Cs2PbO2 (space group P-1), gap: G0W0 by G0W0@r2SCAN -> theoretical lowest direct QP bandgap (G0W0, before subtracting the exciton binding energy) 3.44 eV
CdNi7C32O32 (space group R3), gap: G0W0 by G0W0@r2SCAN -> theoretical lowest direct QP bandgap (G0W0, before subtracting the exciton binding energy) 4.32 eV
Ga2TeS2 (space group I41md), gap: G0W0 by G0W0@r2SCAN -> theoretical lowest direct QP bandgap (G0W0, before subtracting the exciton binding energy) 3.65 eV
LiI (space group P63mc), gap: G0W0 by G0W0@r2SCAN -> theoretical lowest direct QP bandgap (G0W0, before subtracting the exciton binding energy) 6.77 eV